We ran transition-state theory on rev-vdW-DF2//r2SCAN+rVV10 on Hf(NO3)4 adsorbed on a full inhibitor layer of aniline (bound by aniline + OH* → C6H6N* + H2O; 4.2 per nm²), less one molecule per cell, on a-HfO2 (6.7 OH/nm²) (surface cell area 1.19 nm², p = 10 Pa) (remark: not checked against measurements; one patch of a glass that a learned potential made; with estimated vibrations) and found that its log10 of the equilibrium fractional coverage by the intact molecule, ignoring reactions (250 °C) is -8.7. We ran transition-state theory on rev-vdW-DF2//r2SCAN+rVV10 on bis(ethylcyclopentadienyl)ruthenium adsorbed on a full inhibitor layer of aniline (bound by aniline → C6H6N* + ½ H2; 2.7 per nm²), less one molecule per cell, on bare W(110) (1.48 nm² cell, gas at 10 Pa) (remark: not checked against measurements; with estimated vibrations) and found that its log10 of the equilibrium fractional coverage by the intact molecule, ignoring reactions (250 °C) is -6.2. When (1,3-cyclohexadiene)(p-cymene)ruthenium adsorbed on a full inhibitor layer of aniline (bound by aniline → C6H6N* + ½ H2; 4.5 per nm²) on clean (100)-oriented TiN surface (surface cell area 1.78 nm², p = 10 Pa) is calculated with transition-state theory on r2SCAN+rVV10 (remark: not checked against measurements; with estimated vibrations), the log10 of the equilibrium fractional coverage by the intact molecule, ignoring reactions (250 °C) is -9.9. When HfCl4 adsorbed on a full inhibitor layer of (dimethylamino)trimethylsilane (bound by SiMe3(NMe2) + H* → SiC3H9* + C2H7N; 2.5 per nm²) on (101) face of α-cristobalite (SiO2) bearing 4.9 single silanol groups per square nanometer (surface cell area 1.63 nm², p = 10 Pa) is calculated with transition-state theory on optB88-vdW//r2SCAN+rVV10 (remark: not checked against measurements; with estimated vibrations), the log10 of the equilibrium fractional coverage by the intact molecule, ignoring reactions (250 °C) is -8.6.